DFT results

aqueous cleavage of the Si-O bond of SiF3-OAs(OH)2 (a cluster model of arsenic-doped oxide) by water, 3 further explicit waters, in pure water, associative path | ωB97M-V/SMD//B3LYP-D4 (remark: this method missed its lab check) | ΔG‡(25 °C, largest rise from reactants or any earlier minimum) 26.0 kJ/mol | common logarithm of the transition-state theory (TST) rate per bond per second in pure water at 25 °C 8.2
aqueous-phase Cl2 oxidation of the Si(OH)3-SiH3 cluster model of Si at its Si-Si bond, 3 further explicit waters, etchant at 1 mol/L, one-step oxidation | LC-ωPBE-D3(BJ)/SMD//B3LYP-D4 (remark: this method missed its lab check) | ΔG‡(25 °C, largest rise from reactants or any earlier minimum) 97.3 kJ/mol | lg(k/s⁻¹) per bond from Eyring theory at 25 °C and c(etchant) = 1 mol/L -4.3
Al–N bond cleavage in Al(OH)2(H2O)-NHAl(OH)2(H2O) (a cluster model of AlN) by HF in aqueous solution, 3 further explicit waters, etchant at 1 mol/L, a path on which the metal first binds the new group | ωB97M-V/C-PCM//B3LYP-D4 (remark: this method missed its lab check; the metal has fewer neighbors than in many solids, so may react far more easily than its film; the metal may hold too few waters; ωB97M-V's barriers on metals are below measured ones; forms with a further bridge, which can be much lower, were left out) | ΔG‡(25 °C, largest rise from reactants or any earlier minimum) 39.9 kJ/mol | lg(k/s⁻¹) per bond from Eyring theory at 25 °C and c(etchant) = 1 mol/L 5.8
the aqueous cleavage of the Zr-N bond of Zr(OH)3-NHZr(OH)3 (a cluster model of the oxidised surface of a nitride of Zr) by HF, 3 further explicit waters, etchant at 1 mol/L, a path on which the metal first binds the new group | ωB97M-V/SMD//B3LYP-D4 (remark: this method missed its lab check; rough, as its top isn't a saddle; the metal has fewer neighbors than in many solids, so may react far more easily than its film; the metal may hold too few waters; ωB97M-V's barriers on metals are below measured ones; forms with a further bridge, which can be much lower, were left out) | ΔG‡(25 °C, largest rise from reactants or any earlier minimum) 50.2 kJ/mol | lg(k/s⁻¹) per bond from Eyring theory at 25 °C and c(etchant) = 1 mol/L 4.0
H2O2-mediated In–O bond scission in the In2O3 model cluster In(OH)F(H2O)-OIn(OH)2(H2O) in water without cleavage of the etchant's O–O bond, 3 further explicit waters, etchant at 1 mol/L, an alternative to the lowest path found, a path on which the metal first binds the new group | LC-ωPBE-D3(BJ)/SMD//B3LYP-D4 (remark: this method missed its lab check; the metal has fewer neighbors than in many solids, so may react far more easily than its film; the metal may hold too few waters; ωB97M-V's barriers on metals are below measured ones; forms with a further bridge, which can be much lower, were left out) | ΔG‡(25 °C, largest rise from reactants or any earlier minimum) 47.9 kJ/mol
Si–Si bond rupture in aqueous medium with OH⁻ as the etching species (silicon represented by the cluster Si(OH)3–SiH3), 6 further explicit waters, etchant at 1 mol/L, an alternative to the lowest path found, associative path | ωB97M-V/SMD//B3LYP-D4 (remark: this method missed its lab check) | ΔG‡(25 °C, largest rise from reactants or any earlier minimum) 55.3 kJ/mol
wet-etch step in which aqueous H3PO4 breaks the Si-O bond of SiH2(OSiH3)-OSiH3 (a cluster representing HSQ), 3 further explicit waters, etchant at 1 mol/L, an alternative to the lowest path found, associative path | LC-ωPBE-D3(BJ)/SMD//B3LYP-D4 (remark: this method missed its lab check) | ΔG‡(25 °C, largest rise from reactants or any earlier minimum) 70.9 kJ/mol
the aqueous cleavage of the B-O bond of [B(OH)3-OSiH3]⁻ (a cluster model of borosilicate glass) by OH⁻, 3 further explicit waters, etchant at 1 mol/L, dissociative path | ωB97M-V/SMD//B3LYP-D4 (remark: this method missed its lab check; continuum solvation is poor at so high a charge) | ΔG‡(25 °C, largest rise from reactants or any earlier minimum) 58.9 kJ/mol | lg(k/s⁻¹) per bond from Eyring theory at 25 °C and c(etchant) = 1 mol/L 2.5 | base-10 logarithm of the second-order rate constant per bond in L/(mol·s) from the Eyring equation at 25 °C and infinite dilution 2.5
the aqueous oxidation of the Si-Si bond of Si(SiH3)F2-SiH3 (a cluster model of silicon) by Cl2, 3 further explicit waters, etchant at 1 mol/L, an alternative to the lowest path found, one-step oxidation | PBE0-D3(BJ)/SMD//B3LYP-D4 (remark: this method missed its lab check) | ΔG‡(25 °C, largest rise from reactants or any earlier minimum) 58.4 kJ/mol
aqueous-phase scission of the Si-O linkage by F⁻ in the Si(CH3)2(OH)-OSiH3 cluster representing a low-κ organosilicate dielectric, 3 further explicit waters, etchant at 1 mol/L, associative path | LC-ωPBE-D3(BJ)/SMD//B3LYP-D4 (remark: this method missed its lab check) | ΔG‡(25 °C, largest rise from reactants or any earlier minimum) 88.5 kJ/mol | lg(k/s⁻¹) per bond from Eyring theory at 25 °C and c(etchant) = 1 mol/L -2.7
the aqueous cleavage of the Si-O bond of Si(OH)3-OSi(OH)3 (a cluster model of SiO2) by acid hydrolysis with H3O⁺, 3 further explicit waters, etchant at 1 mol/L, an alternative to the lowest path found, associative path | LC-ωPBE-D3(BJ)/SMD//B3LYP-D4 (remark: this method missed its lab check; probably too high, as the hydronium must stay beside the bond) | ΔG‡(25 °C, largest rise from reactants or any earlier minimum) 92.2 kJ/mol
Si–H bond-breaking reaction between the F⁻ anion and Si(OH)3-H with water as solvent, 3 further explicit waters, etchant at 1 mol/L, associative path | r²SCAN-D4/SMD//B3LYP-D4 (remark: this method missed its lab check) | ΔG‡(25 °C, largest rise from reactants or any earlier minimum) 55.9 kJ/mol | lg(k/s⁻¹) per bond from Eyring theory at 25 °C and c(etchant) = 1 mol/L 3.0
Si-Si bond scission (Si cluster model: Si(SiH3)(OH)2-SiH3, etchant: aqueous HO2⁻, O-O bond unbroken), 3 further explicit waters, etchant at 1 mol/L, an alternative to the lowest path found, associative path | ωB97M-V/C-PCM//B3LYP-D4 (remark: this method missed its lab check) | ΔG‡(25 °C, largest rise from reactants or any earlier minimum) 28.4 kJ/mol
the aqueous cleavage of the B-O bond of BF2-OSi(OH)3 (a cluster model of borosilicate glass) by water (helped by H3PO4), 3 further explicit waters, etchant at 1 mol/L, associative path | PBE0-D3(BJ)/SMD//B3LYP-D4 (remark: this method missed its lab check) | ΔG‡(25 °C, largest rise from reactants or any earlier minimum, incl. off-path) 44.2 kJ/mol | lg(k/s⁻¹) per bond from Eyring theory at 25 °C and c(etchant) = 1 mol/L 5.0
the aqueous cleavage of the Si-Si bond of SiH(OH)-SiH2 in the ring SiH(OH)(SiH2)3 (a cluster model of amorphous silicon) by OH⁻, 3 further explicit waters, etchant at 1 mol/L, associative path | r²SCAN-D4/SMD//B3LYP-D4 (remark: this method missed its lab check) | ΔG‡(25 °C, largest rise from reactants or any earlier minimum) 52.6 kJ/mol | lg(k/s⁻¹) per bond from Eyring theory at 25 °C and c(etchant) = 1 mol/L 3.6
wet-etch step in which aqueous OH⁻ breaks the Ge-Sn bond of the GeSn cluster model GeF3-SnH3, 3 further explicit waters, etchant at 1 mol/L, associative path | ωB97M-V/C-PCM//B3LYP-D4 (remark: this method missed its lab check) | ΔG‡(25 °C, largest rise from reactants or any earlier minimum) 99.3 kJ/mol | lg(k/s⁻¹) per bond from Eyring theory at 25 °C and c(etchant) = 1 mol/L -4.6